Calculated properties

When AgMg2GaO4 (I-42m) is calculated with PBEsol+U, the direction-averaged hole mass mh (harmonic mean) is 2.219 m0.